DFT results

## gas-phase dissociation dmamp → (CH3)2NCH2C(O)CH3 + CH3, parent molecule: 1-dimethylamino-2-methyl-2-propoxyl radical
CCSD(T)//ωB97X-D3(BJ) results
remark: not checked against measurements
BDE at 0 K: 0.10 eV

## amorphous In-Ga-Zn-O (In:Ga:Zn = 3:2:1), In atom (neighbours O at 2.01, 2.05, 2.08 and 2.11 Å; nearest metal Ga at 3.21 Å; 2.72 Å from the defect) at an O vacancy (charge +2; the missing O was bonded to 4 In; nearest metals In at 2.4 Å, In at 2.6 Å, In at 2.6 Å, In at 2.7 Å and Ga at 3.8 Å)
DFT-r2SCAN results
remark: not checked against measurements; a learned potential made the glass; without the cell's charged background, about 0.2 eV higher per unit of positive charge; with the core hole its sign may differ
In 1s XPS binding energy shift (initial-state approximation) referenced to the mean of all In sites in the defect-free film: 0.71 eV
initial-state indium 1s core-electron binding energy minus that of the same atom without the defect: 0.36 eV

## o-zirconium ruthenium phosphide, geometry optimized at the r²SCAN level, axis convention b < a < c
PBEsol + Boltzmann transport with a constant relaxation time results
remark: the same calculation in r2SCAN missed its lab check on Hall coefficients for a constant mean free path
ordinary Hall coefficient R_0 at 295 K in a weak field parallel to a (negative for electron-like carriers): -0.792 ×10⁻¹⁰ m³/C
ordinary low-field Hall coefficient R_H for B ∥ b at 295 K (negative for electrons): 0.264 ×10⁻¹⁰ m³/C
weak-field ordinary Hall constant at 295 K for a c-axis field (positive if hole-like): -0.571 ×10⁻¹⁰ m³/C
ordinary ⟨R_H⟩ (295 K, B → 0, orientation average): -0.367 ×10⁻¹⁰ m³/C

## amorphous In-Ga-Zn-O (In:Ga:Zn = 2:1:1), In atom (bonded to 5 O; 3.27 Å from the defect) at interstitial H (charge -1; as H on metal; nearest metals Zn at 1.7 Å, In at 2.0 Å, Ga at 2.7 Å, In at 3.2 Å and In at 3.3 Å)
LAK on r2SCAN geometries results
remark: such values missed their lab check, which had only other elements; a learned potential made the glass; usually not the lowest form at this charge
QCC C_Q for In-115: -303 MHz

## gas-phase reaction GaMe(NMe2)2 → Ga(NMe2)2 + Me
CCSD(T)//PBE0-D3(BJ) results
remark: not checked against measurements
reaction enthalpy for bond cleavage at 298 K: 325.8 kJ/mol

## Si dangling bond (backed by three N) near the interface of SiO2 on Si3N4 (model 2), 2.3 Å into the a-Si3N4 from interface 1
DFT-r2SCAN results
remark: one site in one model; the same calculation in HSE06 missed its lab check
(+1/0) charge transition level above the a-Si3N4 VBM: 0.67 eV
(0/-1) charge transition level above the a-Si3N4 VBM: 2.12 eV

## clean TiN(100) versus amorphous SiO2 with a surface OH density of 4.1 per nm², initial uptake of (1-ethyl-1,4-cyclohexadiene)(ethylbenzene)ruthenium after the inhibitor pyridine (100 Pa; a layer with a one-molecule gap in each cell wherever it stays), precursor pressure of 10 Pa
transition-state theory on optB88-vdW//r2SCAN+rVV10 (no better than guessing on published processes) results
remark: r2SCAN+rVV10 missed its lab check on sticking probabilities; first steps on ideal surfaces, not a film's selectivity; one patch of a glass that a learned potential made; the limits are for a further step that takes 1 s or no time; the reference surface relaxed to a lower form; the slab has a lower form; this approach missed its lab check on selectivity; uptake on SiO2 is rough; uptake on TiN(100) may be too low
log₁₀ of uptake rate on TiN(100) over SiO2 (lower limit, 250 °C): -40.1
log₁₀ of uptake rate on TiN(100) over SiO2 (lower limit, 350 °C): -34.5
upper limit of log10 of the uptake rate on TiN(100) over that on SiO2 at 250 °C: -35.5
upper limit of log10 of the uptake rate on TiN(100) over that on SiO2 at 350 °C: -28.6

## elemental silicon, substitutional O dopant, charge state 0, off-center O resembling a vacancy-interstitial pair, defect density 1e20 cm⁻³
HSE06 (partly with r2SCAN force constants) + T-matrix and Boltzmann transport results
remark: the same calculation in r2SCAN missed its lab check; from a small supercell, whose images affect the defect strongly
loss of lattice thermal conductivity (LTC) at 300 K: 70 %
additional thermal resistivity at 300 K: 13 m K/kW

## cyclopentadienyl adsorbates on the Co/Si-terminated CoSi2(110) surface, cell cross-section 1.62 nm^2
optB88-vdW//rev-vdW-DF2 results
remark: not checked against measurements
E_f per adsorbate at 0.6 nm⁻² (average, referenced to CH4(g) and H2(g)): 5.13 eV
E_f per adsorbate at 1.2 nm⁻² (average, referenced to CH4(g) and H2(g)): 4.91 eV
E_f per adsorbate at 1.9 nm⁻² (average, referenced to CH4(g) and H2(g)): 5.01 eV
E_f per adsorbate at 2.5 nm⁻² (average, referenced to CH4(g) and H2(g)): 5.14 eV
E_f per adsorbate at 3.7 nm⁻² (average, referenced to CH4(g) and H2(g)): 5.49 eV
E_f per adsorbate at 4.9 nm⁻² (average, referenced to CH4(g) and H2(g)): 5.81 eV

## a-SiOₓ (x = 1.75, Si40O70 model), one H2 molecule, closest guest–host pair H···O at 2.22 Å, in one cell's bottleneck, bounded by a ring of 8 Si plus 7 O and centred 2.19 Å from the nearest atom of the glass without the guest
transition-state theory on r2SCAN+rVV10 results
remark: not checked against measurements; the glass is a bond-switching model; uncertain by an order of magnitude or more; a real film may be far more permeable
log10 permeability coefficient (mol m⁻¹ s⁻¹ Pa⁻¹) for that cell at 25 °C, dilute gas: -20.9
log10 permeability coefficient (mol m⁻¹ s⁻¹ Pa⁻¹) for that cell at 200 °C, dilute gas: -18.0
log10 permeability coefficient (mol m⁻¹ s⁻¹ Pa⁻¹) for that cell at 400 °C, dilute gas: -16.4
log10 permeability coefficient (mol m⁻¹ s⁻¹ Pa⁻¹) for that cell at 900 °C, dilute gas: -14.7

## extra Zn atom in amorphous fluorosilicate glass (SiOF) with 7% F, averaged over the lowest-energy site in each cell
r2SCAN+rVV10 on r2SCAN geometries results
remark: not checked against measurements; the glass is a bond-switching model
(+2/+1) CTL above the VBM: 2.36 eV
(+1/0) CTL above the VBM: 2.51 eV

## gaseous SiHF, name: fluorosilylene
ωB97M-V//ωB97X-D3(BJ) results
remark: not checked against measurements
electron affinity (vertical): 0.52 eV
VDE (anion): 0.68 eV

## hcp-Ru symmetric tilt GB, GB plane (10-17), tilt axis [1-210]
RPBE results
remark: the same calculation in r2SCAN missed its lab check
grain boundary energy per unit area: 1.585 J/m2

## gas-phase dissociative electron attachment e⁻ + V(OiPr)3 → V(OiPr)2⁻ + OiPr
r2SCAN-D4//ωB97X-D3(BJ) results
remark: not checked against measurements
thermochemical threshold E_th(0 K): 3.40 eV

## the gas-phase reaction Ba(dmamp)2 → Ba(dmamp) + dmamp, dmamp: 1-dimethylamino-2-methyl-2-propoxo
ωB97M(2)//PBE0-D3(BJ) results
remark: not checked against measurements
reaction enthalpy for bond cleavage at 298 K: 426.8 kJ/mol

## vacuum-separated HfO2 (101) slab containing 5 cation planes and constructed from the tetragonal structure (space group P42/nmc), planes indexed using lattice constants 3.6, 3.6, 5.2 Å, after adsorption of 5 H2O on each face of the 45 Å² cell
one-shot HSE06 on r2SCAN+rVV10 orbitals and geometries results
remark: not checked against measurements
relative energy of the parent bulk polymorph, referenced to bulk monoclinic P21/c: 155.5 meV per cation

## Ruddlesden-Popper phase Sr3Hf2O7, (001) film at +2% biaxial strain, space group Cmc21
DD-PBE0 on r2SCAN+rVV10 geometries results
remark: not checked against measurements
calculated E_gap: 6.18 eV

## gas-phase reaction Ta(OEt)5 + NH3 → Ta(NH2)(OEt)4 + EtOH
transition-state theory on ωB97M-V//PBE0-D3(BJ) results
remark: not checked against measurements; the saddle lies below the separated products; the barrier from the reactants' complex may be much higher
lg(k′/s⁻¹) at 200 °C and 100 Pa coreactant partial pressure, pseudo-first-order: 0.2
lg(k′/s⁻¹) at 300 °C and 100 Pa coreactant partial pressure, pseudo-first-order: 0.5
lg(k′/s⁻¹) at 400 °C and 100 Pa coreactant partial pressure, pseudo-first-order: 0.8

## extra Cu atom in PSG with P:Si = 1:8, Fermi level in the centre of the gap
HSE06 on r2SCAN geometries results
remark: not checked against measurements; the glass is a bond-switching model
energetically favored charge state: 1 e

## α-cristobalite SiO2(101) with 4.9 Q³ silanols per nm², reaction O-H* + MoCl5 → O-MoCl4* + HCl, simulation cell cross-section 1.63 nm²
rev-vdW-DF2//r2SCAN+rVV10 results
remark: not checked against measurements
ΔE_r for forming the adsorbed products from the non-interacting reactants: -0.84 eV
ΔE_rxn (separated reactants → separated products): -0.44 eV
product desorption energy: 0.40 eV

## fluorite calcium difluoride, W at an interstitial site
DD-RSH-CAM results
remark: a lower state may be missing; a further charge may be stable; this method missed its lab check
lowest stable charge state: 0.00 e

## a free-standing (11-20) film of 10 cation layers cut from wurtzite (P63mc) AlN, with 3 H2O taken up on each face per 27 Å² cell
r2SCAN+rVV10 results
remark: not checked against measurements
cation layer 1–2 spacing (surface layer = 1, avg. of both sides): 2.370 angstrom
cation layer 2–3 spacing (surface layer = 1, avg. of both sides): 1.583 angstrom
cation layer 3–4 spacing (surface layer = 1, avg. of both sides): 1.534 angstrom
cation layer 4–5 spacing (surface layer = 1, avg. of both sides): 1.558 angstrom
cation layer 5–6 spacing (surface layer = 1, avg. of both sides): 1.545 angstrom

## Cu(100) with one Cu atom 5.4 Å below the surface replaced by Ge
RPBE on rescaled rev-vdW-DF2 geometries results
remark: the same calculation in rev-vdW-DF2 missed its lab check on pure metals
E_sub (Ge replacing Cu, solid Ge and Cu as references): 0.00 eV

## the gas-phase ion-pair formation e⁻ + SeO2Cl2 → SeOCl2⁺ + O⁻ + e⁻
CCSD(T)//ωB97X-D3(BJ) results
remark: not checked against measurements
thermochemical threshold E_th(0 K): 11.82 eV

## Pd3Te2 [#63], relaxed using the r2SCAN functional, a the shortest axis and b the longest
PBEsol + Boltzmann transport with a constant mean free path results
remark: the same calculation in r2SCAN missed its lab check; a component's sign depends on the scattering that is assumed; so anisotropic that a polycrystal's value can lie far from the mean
ordinary Hall coefficient R_0 at 295 K in a weak field parallel to a (negative for electron-like carriers): 2.65 ×10⁻¹⁰ m³/C
ordinary low-field Hall coefficient R_H for B ∥ b at 295 K (negative for electrons): 0.569 ×10⁻¹⁰ m³/C
weak-field ordinary Hall constant at 295 K for a c-axis field (positive if hole-like): 1.35 ×10⁻¹⁰ m³/C
ordinary ⟨R_H⟩ (295 K, B → 0, orientation average): 1.52 ×10⁻¹⁰ m³/C

## a free-standing (101) film of 6 cation layers cut from tetragonal (P42/nmc) ZrO2, indexed on a 3.6 × 3.6 × 5.2 Å cell, bare, doped with 2 Y for Zr and 1 O vacancy per 45 Å² cell, dopants in the second cation layer
r2SCAN+rVV10 results
remark: this method missed its lab check; the doped film is only metastable with the dopants in the middle
energy change on moving Y from the middle of the film to this layer (negative if favorable): -0.441 eV per Y

## beta-magnesium silver antimonide [#129], after r2SCAN structural relaxation
r2SCAN+SOC + Boltzmann transport with a constant mean free path results
remark: the same calculation in r2SCAN missed its lab check
ordinary Hall coefficient R_0 at 295 K in a weak field parallel to a (negative for electron-like carriers): 12.7 ×10⁻¹⁰ m³/C
weak-field ordinary Hall constant at 295 K for a c-axis field (positive if hole-like): -2.24 ×10⁻¹⁰ m³/C
ordinary ⟨R_H⟩ (295 K, B → 0, orientation average): 7.75 ×10⁻¹⁰ m³/C

## interstitial hydrogen in amorphous InGaZnO4 quenched at 270 K/ps, mean over O[3In+1Zn] environments
DFT-r2SCAN results
remark: a learned potential made the glass; not checked against measurements
energy relative to the mean O site, charge state +1: 0.03 eV

## amorphous indium-gallium oxide (1:2 In:Ga), O atom (bonded to 3 Ga at 1.82 to 1.96 Å), quenched sample no. 1, free of defects
r2SCAN with semicore states results
remark: such values missed their lab check; a learned potential made the glass
¹⁷O quadrupole coupling constant (C_Q): 4.78 MHz

## beta-trisilicon tetranitride, substitutional Cr on the Si site, charge +1, spin 1/2, about Cs symmetry, nucleus: Cr with 4 N at 1.77 to 1.79 Å, part of the defect and with the most spin
DFT-HSE06 results
remark: transition-metal guests' couplings missed their lab check; the orbital term is left out, and may be large
isotropic component of the chromium-53 hyperfine tensor: 18.9 MHz
anisotropic hyperfine constant b of ⁵³Cr (A∥ = a + 2b): -21.8 MHz

## WSi2 [I4/mmm], free-standing 0.68 nm thick (110) film, 3 atomic layers, with 5.6 Cl atoms/nm² adsorbed in an ordered layer on the top face, 300 K, current along [1-1-1], by projection on atomic spheres
DFT-r2SCAN results
remark: magnetic here, unlike the bulk, perhaps spuriously
G_ads/G_total (ballistic, adsorbed Cl): 6.5 %
ballistic conductance projected onto layer 1 from the top (W + Si), normalized to the total: 34.7 %
ballistic conductance projected onto layer 2 from the top (W + Si), normalized to the total: 10.5 %
ballistic conductance projected onto layer 3 from the top (W + Si), normalized to the total: 48.3 %

## aqueous-phase Si–O bond scission via O-attack of NH2OH on the SiO2 model cluster Si(OH)3-OSiH3, microsolvated by 3 extra waters, 1 mol/L etchant, associative route, not the most favorable path found
LC-ωPBE-D3(BJ)/SMD//B3LYP-D4 results
remark: this method missed its lab check
Δ‡G at 25 °C (greatest increase from the reactants or any preceding local minimum): 90.4 kJ/mol